Q: What does DFT (r2SCAN) give for a neutral Ag vacancy (14-fold site) in Pd4Ag3Te in I4/mmm (32-atom cell, from the pure elements)?
A: The formation energy E<sub>f</sub> is 1.09 eV.

Task: estimate the HSE12s result for an isolated sheet of ZrSeTe.
Answer: ionization potential 5.39 eV

Q: What does HISS give for the intermetallic IrCo (10-11) surface in P-3m1, No. 164 (d<sub>slab</sub> = 6.6 Å)?
A: The work function is 4.50 eV.

Task: estimate the SevenNet-0 (machine-learned potential) result for intermetallic TiNb<sub>5</sub>W<sub>2</sub>Co<sub>4</sub> in I4/mmm, No. 139.
Answer: maximum zone-centre phonon frequency ω<sub>max</sub> of the modelled cell 189.8 cm^-1 and energy of mixing ΔE<sub>mix</sub> (reference states: Ti<sub>3</sub>WCo<sub>2</sub> and Nb<sub>3</sub>WCo<sub>2</sub>, both in space group P4/mmm) 3.549 meV/atom